Calculated properties

PBE+D3(BJ) run on Bi2O2BrCl (space group Imma) finished: mean Cl–neighbor distance (18 nearest neighbors) = 3.536 Å